Computed values

Q: What does r2SCAN give for an In atom (bonded to 6 O; 3.82 Å from the defect) at an O vacancy holding two H (charge 0; as two H on metals; the missing O was bonded to 2 In and 1 Ga; nearest metals Ga at 1.9 Å, Ga at 2.7 Å, In at 2.9 Å, Ga at 3.2 Å and In at 3.3 Å) in In-Ga-O in the amorphous phase (In:Ga at. ratio 1:2) (remark: such values missed their lab check, which had only other elements; a learned potential made the glass)?
A: The quadrupole coupling C_Q of ¹¹⁵In is -183 MHz and the field-gradient asymmetry η is 0.47.

Task: estimate the PBEsol ΔSCF on r2SCAN+rVV10 geometries result for a Cl atom (in Cl3Hf; bonded to Hf; Cl-Hf 2.30 Å; one of 2 alike) of the adsorbed product of the step HfCl4 → HfCl3* + Cl* on α-quartz SiO2(0001) with Si–O–Si bridges closing the surface and no hydroxyls (coverage 0.70 per nm²) (remark: its lab check passed, but had no case like this; the product may have lower forms).
Answer: core-level Cl 2p3/2 binding energy (from the vacuum level of the adsorbate-free surface, calibrated to one measured line) 204.58 eV

Task: estimate the r2SCAN molecular dynamics result for the recoil ejection of Cl from the surface of initially bare Al(111), then modified (added Cl: 1.2 per nm²) (kick along the outward normal to the Cl atom, which has 1 Cl-Al bond to the surface and is outermost, 0.83 nm² cell at 0 K, one trajectory after a recoil of 4.799 eV) (remark: the fragment may still share charge with the slab where its flight was stopped).
Answer: gain in potential energy (at 10.26 fs) 0.66 eV, gain in potential energy (at 22.32 fs) 1.53 eV, gain in potential energy (at 36.21 fs) 2.21 eV, gain in potential energy (at 49.36 fs) 2.65 eV, gain in potential energy (at 67.1 fs) 3.06 eV and gain in potential energy (at 83.32 fs) 3.35 eV

Q: What does HSE06 (relaxed in HSE06) give for the F dopant at the O site of amorphous Ga-Zn-O with cation ratio Ga:Zn = 2:1 (at an O site originally bonded to Ga at 1.89 Å, Ga at 1.93 Å, Ga at 1.96 Å) (remark: a learned potential made the glass; not checked against measurements; one site in one model; includes a lasting rearrangement of the glass)?
A: The Fermi level, counted upwards from the conduction band minimum, at which the ion takes two electrons and parts into a neutral O vacancy and a distant ion (charge +1) is 0.47 eV.

Q: What does HSE06 ΔSCF give for an O atom (bonded to 2 Si at 1.63 to 1.65 Å with an angle of 135°; 3.3 Å from the defect's centre; 0.2 Å into the amorphous SiO2 from the interface) at a Si dangling bond (backed by three Si, a centre of the Pb family) (charge 0; spin moment 1 μB; 1.0 Å into the Si from the interface) in a stack of SiO2 on (001)-oriented Si (remark: atoms' shifts narrowly missed their lab check; one small model of the interface; the mean of any spin-split line)?
A: The core-level O 1s binding-energy shift (relative to the same atom without the defect) is -0.10 eV.

Task: estimate the HSE06 on r2SCAN geometries result for an O atom (bonded to 4 Zn; 2.70 Å from the defect) at interstitial H (charge +1; as a hydroxyl; nearest metals Zn at 2.3 Å, Zn at 2.5 Å, Zn at 2.5 Å, Zn at 2.6 Å and Zn at 2.7 Å) in Ga-Zn-O in the amorphous phase (Ga:Zn at. ratio 1:5) (remark: such values missed their lab check; a learned potential made the glass).
Answer: quadrupole coupling C_Q of ¹⁷O -1.14 MHz

Q: What does r2SCAN ΔSCF give for an O atom (neighbours Ga at 1.84 Å (which has 4 O), Ga at 1.85 Å (4 O), Ga at 2.03 Å (5 O); 2.85 Å from the defect) at interstitial H (charge -1; as H on metal; nearest metals Ga at 1.5 Å, Ga at 2.6 Å, Ga at 2.8 Å, Ga at 3.4 Å and Zn at 3.4 Å) in amorphous In-Ga-Zn oxide (In:Ga:Zn = 1:2:1) (remark: not checked against measurements; a learned potential made the glass; usually not the lowest form at this charge; includes a lasting rearrangement of the glass; without the cell's charged background, about 0.2 eV higher per unit of positive charge)?
A: The core-level O 1s binding-energy shift (relative to its element's mean in the defect-free film) is 0.70 eV.

Task: estimate the LAK on r2SCAN geometries result for an H atom (neighbours Zn at 1.65 Å (which has 4 O), Zn at 1.77 Å (5 O); nearest O at 2.38 and 2.58 Å) at interstitial H (charge -1; as H on metal; nearest metals Zn at 1.7 Å, Zn at 1.8 Å, Zn at 2.4 Å, Zn at 3.0 Å and Zn at 3.3 Å) in In-Zn-O in the amorphous phase (In:Zn at. ratio 1:3) (remark: such values missed their lab check, which had only other elements; a learned potential made the glass; it may ionize in a larger cell; usually not the lowest form at this charge).
Answer: quadrupole coupling C_Q of ²H 0.063 MHz and field-gradient asymmetry η 0.24

Q: What does PBEsol ΔSCF on r2SCAN+rVV10 geometries give for a surface Ti atom (bonded to 9 Ti, and to 3 C, O and Mo of the adsorbate; 0.1 Å above the adsorbate-free surface's top heavy atom) beside reacted Mo(CO)6 (split into C4MoO4 (on Ti), C (on Ti), O (on Ti) and CO (on Ti)) on bare Ti(0001) slab (coverage 0.84 per nm²) (remark: its lab check passed, but had no case like this; other products may be lower)?
A: The core-level Ti 2p3/2 binding energy (from the Fermi level, calibrated to one measured line) is 454.03 eV and the core-level Ti 2p3/2 binding-energy shift (relative to the substrate's own line) is 0.29 eV.

Q: What does rev-vdW-DF2//r2SCAN+rVV10 give for the reaction O-H* + Ti(OiPr)4 → O-Ti(OiPr)3* + iPrOH (first ligand exchange) on hydroxylated ZnO (wurtzite) (0001), 5.6 bridging OH/nm^2 (1.08 nm² cell) (remark: not checked against measurements; the polar slab has an unscreened field)?
A: The adsorption energy before reaction (negative if bound) is -2.15 eV, the reaction energy (from the separated reactants to the separated products) is -1.42 eV, the reaction energy (from the separated reactants to the adsorbed products, before desorption) is -1.63 eV and the desorption energy of the gaseous product is 0.21 eV.

Q: What does RPBE give for H diffusion along the Σ5 (001) twist GB in fcc Ir (remark: the same calculation in r2SCAN missed its lab check)?
A: The segregation energy from its most stable site in bulk Ir (negative if bound) is -0.63 eV.

Task: estimate the r2SCAN + T-matrix and Boltzmann transport result for H on Te's site in ZnTe (space group F-43m) (charge +1, H relaxed off the site, like an interstitial beside a vacancy, no free-carrier scattering, 1e20 defects/cm³) (remark: this method missed its lab check on dopants that give free carriers; the defect's scattering is probably a little low).
Answer: lattice thermal conductivity at 300 K (free paths limited by boundaries to 20 nm) 2.05 W/(m K), lattice thermal conductivity at 300 K (free paths limited by boundaries to 100 nm) 3.40 W/(m K) and lattice thermal conductivity at 300 K (free paths limited by boundaries to 1000 nm) 5.41 W/(m K)

Task: estimate the HSE06 on r2SCAN geometries result for MgZnO2 (Pmc21) with 3.12% of the O sites occupied by F (1.3×10²¹ cm⁻³) (ordered alloy, periodic array of neutral dopants, site beside 2 Mg and 2 Zn, at the undoped r2SCAN lattice, site symmetry m, no spin-orbit coupling) (remark: not checked against measurements; another form is close in energy, and other methods may prefer it).
Answer: band velocity relative to the undoped band's (corrected for the array's band folding, at the Fermi surface) 1.01, spectral weight kept by the unfolded band (at the Fermi surface) 97 %, share of the band on F (at the Fermi surface) 1.5 % and share of the band on the replaced atom before doping (at the Fermi surface) 2.0 %

Task: estimate the ωB97M-V/C-PCM//B3LYP-D4 result for the aqueous cleavage of the Si-H bond of SiH3-H by HF2⁻ with NH4⁺ (3 further explicit waters, etchant at 1 mol/L, its parts already together, associative path) (remark: this method missed its lab check; the change with temperature is unreliable).
Answer: log10 of the Eyring rate per bond in s⁻¹ (80 °C, 1 mol/L of preassociated etchant) 0.5

Task: estimate the r2SCAN with a full core hole result for an O atom (of a hydroxyl; neighbours In at 2.18 Å (which has 6 O), In at 2.20 Å (5 O), In at 2.33 Å (6 O); H at 0.971 Å; 0.97 Å from the defect) at interstitial H (charge +1; as a hydroxyl; nearest metals In at 2.7 Å, In at 2.7 Å, In at 2.8 Å, Ga at 3.1 Å and In at 3.5 Å) in In-Ga-O in the amorphous phase (In:Ga at. ratio 3:1) (1 eV broadening, energy scale calibrated to ZnO's measured peak) (remark: not checked against measurements; a learned potential made the glass).
Answer: peak cross-section of the O K-edge absorption (1st of 2 peaks) 1.62 Mb and peak cross-section of the O K-edge absorption (2nd of 2 peaks) 0.71 Mb

Task: estimate the r2SCAN ΔSCF result for an O atom (neighbours Ga at 1.84 Å (which has 4 O), Zn at 2.04 Å (3 O), Zn at 2.06 Å (4 O), Zn at 2.10 Å (5 O); 2.65 Å from the defect) at an O vacancy (charge 0; the missing O was bonded to 1 Ga and 2 Zn; nearest metals Ga at 1.5 Å, Zn at 1.6 Å, Zn at 2.5 Å, Ga at 3.2 Å and Ga at 3.5 Å) in amorphous Ga-Zn oxide (Ga:Zn = 5:1) (remark: not checked against measurements; a learned potential made the glass).
Answer: core-level O 1s binding-energy shift (relative to its element's mean in the defect-free film) -0.09 eV

Q: What does harmonic transition-state theory on r2SCAN+rVV10//rev-vdW-DF2 give for the reaction Al(CH3CH(CH2)CH3)(Me-amd)* → Al(CH3CH(CH2)CH3)* + Me-amd* on Al/Ru-terminated RuAl(110) (Me-amd: N,N'-dimethylacetamidinate) (remark: the same calculation in rev-vdW-DF2 missed its lab check on barriers; the slab's lower magnetic state isn't used)?
A: The log10 of the forward rate constant in s⁻¹ (200 °C) is 9.0, the log10 of the forward rate constant in s⁻¹ (300 °C) is 9.5, the log10 of the forward rate constant in s⁻¹ (400 °C) is 9.9 and the log10 of the backward rate constant in s⁻¹ (300 °C, per site at unit coverages) is 11.1.

Q: What does r2SCAN+rVV10 give for a surface F atom (bonded to 3 Hf; 3.6 Å below the adsorbate-free surface's top heavy atom; one of 2 alike) beside intact adsorbed InMe3 on fluorinated (-111) face of monoclinic-phase HfO2 carrying 18.3 fluorine atoms per square nanometer (coverage 0.76 per nm²) (remark: the surface is metastable, as it has a lower form; partly dissociated, with a bond stretched by over 18%; at best metastable, as a reacted form is lower; a bond of the surface opens)?
A: The shortest bond length F-Hf is 2.15 Å and the longest bond length F-Hf is 2.51 Å.

Q: What does PBEsol give for an individual Cr atom on the (110) surface of Rh?
A: The energy change on exchange with a surface atom is -0.243 eV.

Q: What does r2SCAN+rVV10 give for a 5-layer stack of H-MoTe2 in AbA BcB AbA BcB CaC stacking (sites lettered from the bottom, anions in capitals) (remark: not checked against measurements)?
A: The mean electrostatic potential at layer 2's atoms minus layer 1's (from the bottom) is -42.1 mV, the electron transfer upward from layer 1 to layer 2 is 1.44 ×10¹² cm⁻², the mean electrostatic potential at layer 3's atoms minus layer 2's (from the bottom) is 48.3 mV, the electron transfer upward from layer 2 to layer 3 is -1.59 ×10¹² cm⁻², the mean electrostatic potential at layer 4's atoms minus layer 3's (from the bottom) is -51.6 mV and the electron transfer upward from layer 3 to layer 4 is 1.60 ×10¹² cm⁻².

Q: What does r2SCAN+rVV10 give for α-In2Se3-type monolayer Al2Se2Te (Se-Al-Se-Al-Te, bottom to top) (the polar form is the one with its fourfold metal below, uniform polarization reversal at fixed lattice, starting with the fourfold metal below and sixfold above, s is the path length over all atoms) (remark: not checked against measurements)?
A: The electrostatic potential step at s = 0.34 Å (vacuum above minus below) is -1.55 V, the electrostatic potential step at s = 0.69 Å (vacuum above minus below) is -1.45 V, the electrostatic potential step at s = 1.03 Å (vacuum above minus below) is -1.29 V, the electrostatic potential step at s = 1.38 Å (vacuum above minus below) is -1.10 V, the electrostatic potential step at s = 1.84 Å (vacuum above minus below) is -0.71 V and the electrostatic potential step at s = 2.17 Å (vacuum above minus below) is -0.26 V.

Task: estimate the r2SCAN+rVV10 result for the band of the skeletal bend at CH bonded to two C and Ru (the lower in wavenumber of 2 such; 2 modes per cell) at the reacting site after the step RuCp2 → Ru(C5H5)* + C5H5* on bare tantalum (110) substrate (1.2 nm² cell) (remark: such values missed their lab check in r2SCAN+rVV10; the product may have lower forms).
Answer: harmonic wavenumber of the band's lowest mode 583 cm-1 and harmonic wavenumber of the band's highest mode 587 cm-1

Q: What does B3LYP-D4/C-PCM give for the third intermediate in the aqueous cleavage of the Si-O bond of Si(OSi(OH)3)F2-OSi(OH)3 (a cluster model of SiO2) by HF2⁻ (3 further explicit waters, etchant at 1 mol/L, associative path; at this point: adduct)?
A: The Si-O distance (bond to the leaving group) is 1.952 Å.

Task: estimate the PBEsol on r2SCAN+rVV10 geometries result for a zero-bias MIM junction of FE Hf0.5Zr0.5O2(001) (Pca2_1) with Hf(0001) on both sides (8 cation planes thick, ordered alloy, hcp Hf strained to fit the film, abrupt single-domain model, polarization counted from cubic fluorite) (remark: the same calculation in r2SCAN+rVV10 missed its lab check; the electrode is strained by up to 5.1%; includes any change in the interface's bonding).
Answer: change in the electron barrier on polarization switching (pointing away from the electrode minus toward it) -0.54 eV